First-principles data

HfO2 [Pca21], N on O's site next to Ta on Hf's site, charge +1, spin 1/2, on the O site with 3 Hf at a mean 2.10 Å, about C1 symmetry, nucleus: Hf with 6 O at 2.03 to 2.24 Å and 1 N at 2.26 Å, 2.26 Å from the atom with the most spin; r2SCAN on HSE06 geometries (remark: hardly checked against measurements for such a metal; the electron may be partly the host's own; the isotropic part lacks core polarization); isotropic hyperfine coupling constant of ¹⁷⁷Hf -19.4 MHz; axial part (A∥ − A_iso)/2 of the ¹⁷⁷Hf hyperfine tensor -0.42 MHz